We ran BEEF-vdW on Hf3SnO8 (space group I-42m) (remark: doubtful: the cell and its end members may not have kept one structure) and found that its mixing energy relative to HfO2 and SnO2 in the P42/nmc structure is -8.485 meV/atom.